Calculated properties

DFT-r2SCAN gives Nd2O2(CN2) (space group P-3m1) a main component Vzz of the EFG tensor at N of 1.38 ×10²¹ V/m², a N quadrupolar asymmetry parameter ηQ of 0.00, a N quadrupolar coupling constant CQ (absolute value) of 0.683 MHz and a highest NQR transition frequency for N of 0.512 MHz.
DFT-r2SCAN predicts that Y4PtPSe2 (space group P2/m, #10) (remark: metallic, and in good metals electrons carry most of the heat) has a bulk-to-shear modulus ratio of 1.97, a vl of 4.52 km s⁻¹, a transverse sound velocity of 2.49 km s⁻¹, an average speed of sound of 2.77 km s⁻¹, a θD of 286 K and a minimum phonon thermal conductivity of 0.63 W m-1 K-1.
DFT-r2SCAN gives BaMgAlSn2 (space group I-4m2) a number of electrons in occupied 5p states per Ba atom of 6.0, a centre of gravity of the occupied Ba 5p states with respect to the Fermi energy of -14.08 eV, a number of electrons in occupied 3p states per Al atom of 2.3, a centre of gravity of the occupied Al 3p states with respect to the Fermi energy of -3.53 eV, a number of electrons in occupied 5s states per Sn atom of 1.6 and a centre of gravity of the occupied Sn 5s states with respect to the Fermi energy of -7.37 eV.
r2SCAN + SOC gives C6H9AsO6 (space group R3c, #161) a spin-splitting energy ΔE (VB) of 0.00 meV and a SOC-induced conduction-band spin splitting of 0.00 meV.
DFT-r2SCAN gives SrSn(AsO4)2 (space group C2/m, #12) an effective hole mass parallel to b of 1.5 m_0, a hole effective mass along a direction 16° from [10−1] of 2.0 m_0 and a hole effective mass along a direction 12° from [101] of 17 m_0.
r2SCAN+rVV10 predicts that SrTeSe3 (space group Pnma, #62) has an electron effective mass along the b axis of 0.10 m_0, an electron effective mass along the a axis of 0.30 m_0 and a me* along c of 3.0 m_0.
DFT-r2SCAN predicts that FeRuRh2 (space group I4/mmm, #139) has a plasma frequency ωp of 3.84 eV, a r.m.s. Fermi speed of 2.80 ×10⁵ m/s, a resistivity–mean free path product (ρλ) of 10.5 ×10⁻¹⁶ Ω m², a ħω_p,min of 3.55 eV, an ωp,max of 3.98 eV and a resistivity scaling figure of merit ρλ for the best axis of 9.97 ×10⁻¹⁶ Ω m².
r2SCAN+rVV10 predicts that TlSeS (space group C2, #5) has a convex hull distance ΔE_hull of 40 meV/atom, a cohesive energy of the solid of 2.92 eV per atom, a theoretical density of 6.51 g cm⁻³ and an energy of formation including the spin-orbit interaction of -0.160 eV per atom.
DFT-r2SCAN predicts that Cu2Al (space group I4/mmm, #139) has a ⟨V_Bader⟩(Cu) of 14.9 Å^3 and a ⟨V_Bader⟩(Al) of 7.2 Å^3.
r2SCAN+rVV10 predicts that RbAu2As (space group Cmcm, #63) has a convex hull distance ΔE_hull of 36 meV/atom, a cohesive energy of the solid of 3.22 eV per atom, a theoretical density of 7.80 g cm⁻³ and an energy of formation including the spin-orbit interaction of -0.317 eV per atom.
DFT-r2SCAN predicts that Y6Mg5Bi (space group Immm, #71) has a real part of the dielectric constant at a wavelength of 633 nm of -3.6 and an ε2 at 633 nm of 20.
DFT-r2SCAN gives LaNiRhGaSn (space group P4/nmm, #129) a real part of the dielectric constant at a wavelength of 633 nm of -1.0 and an ε2 at 633 nm of 18.